Simulation summary

formula & system & theory & remark & result \\
\hline
bare (100) face of copper & reaction MoCl5 → MoCl4* + Cl* at a full inhibitor layer of (dimethylamino)trimethylsilane (bound by SiMe3(NMe2) → SiC5H14N* + ½ H2; 2.0 per nm²), less one molecule per cell,, lateral cell area 1.01 nm², under 10 Pa of gas & transition-state theory on r²SCAN+rVV10 & not checked against measurements; with estimated vibrations & Arrhenius activation energy of the surface reaction starting from the adsorbed state at 400 °C 0.48 eV; log₁₀ of the Arrhenius prefactor for the surface reaction starting from the adsorbed state, in s⁻¹, at 400 °C 13.2; decadic logarithm of the rate coefficient in s⁻¹ for reaction out of the adsorbed state at 400 °C 9.6; log10 k$_r$ (reverse reaction, k$_r$ in s⁻¹) at 400 °C 10.9; log₁₀ of the forward reaction rate per surface site (s⁻¹) at 400 °C, back reaction ignored 4.1 \\
clean (100)-oriented TiN surface & reaction MoOCl4 → MoOCl3* + Cl* at a full inhibitor layer of butanethiol (bound by BuSH → C4H9S* + ½ H2; 5.6 per nm²), less one molecule per cell,, lateral cell area 1.78 nm², under 10 Pa of gas & transition-state theory on optB88-vdW//r²SCAN+rVV10 & not checked against measurements; from a constrained structure, not a true saddle; the adsorbed precursor is ionized, so this holds only at about one per cell; the inhibitors move aside, over an unknown barrier; the reference layer relaxed to a lower form; the top may be a constrained point on the way into the layer; with estimated vibrations & decadic logarithm of the rate coefficient in s⁻¹ for reaction out of the adsorbed state at 400 °C 8.8 \\
α-cristobalite SiO$_2$(101) with 4.9 Q³ silanols per nm² & tetrakis(ethylmethylamido)hafnium adsorbed, cell footprint 1.63 nm² & transition-state theory on r²SCAN+rVV10 & not checked against measurements & Arrhenius parameter E$_a$ of molecular desorption at 250 °C 1.08 eV; log10 A (s⁻¹), molecular desorption, 250 °C 20.1; 150 °C rate constant for desorption as the intact molecule, as log10(k/s⁻¹) 7.2; 250 °C rate constant for desorption as the intact molecule, as log10(k/s⁻¹) 9.7; 350 °C rate constant for desorption as the intact molecule, as log10(k/s⁻¹) 11.4; 450 °C rate constant for desorption as the intact molecule, as log10(k/s⁻¹) 12.6 \\
non-crystalline HfO$_2$ with 6.7 surface OH groups per square nanometer & trimethylgallium adsorbed on a full inhibitor layer of (dimethylamino)trimethylsilane (bound by SiMe3(NMe2) + H* → SiC3H9* + C2H7N; 2.5 per nm²), cell footprint 1.19 nm² & optB88-vdW//r²SCAN+rVV10 & not checked against measurements; one patch of a glass that a learned potential made & energy change on adsorption of the intact molecule (negative if bound) -0.70 eV \\
bare (0001) face of ruthenium & reaction Rh(acac)3 → C15H20O6Rh* + H* (by C-H scission; Rh(acac)3 = tris(acetylacetonato)rhodium) at a full inhibitor layer of (dimethylamino)trimethylsilane (bound by SiMe3(NMe2) → SiC5H14N* + ½ H2; 1.9 per nm²), less one molecule per cell,, cell footprint 1.57 nm² & r²SCAN+rVV10 & an unconfirmed saddle & d$_{TS}$(C–H), reacting atoms 1.42 Å; d$_{TS}$(H–Ru), reacting atoms 1.71 Å; d$_{TS}$(C–Ru), reacting atoms 2.28 Å \\
bare (110) face of tungsten & reaction Hf(NMe2)4 → C8H23HfN4* + H* (by C-H scission; Hf(NMe2)4 = tetrakis(dimethylamido)hafnium) at a full inhibitor layer of diethyl disulfide (bound by Et2S2 → 2 C2H5S*; 2.7 per nm²), less one molecule per cell,, lateral cell area 1.48 nm², under 10 Pa of gas & transition-state theory on optB88-vdW//r²SCAN+rVV10 & not checked against measurements; an unconfirmed saddle; assumes that the H is carried off; with estimated vibrations & log10(r$_{net}$ / s⁻¹) per site at 150 °C, competing reactions neglected -1.2; log10(r$_{net}$ / s⁻¹) per site at 250 °C, competing reactions neglected -2.2; log10(r$_{net}$ / s⁻¹) per site at 350 °C, competing reactions neglected -2.9 \\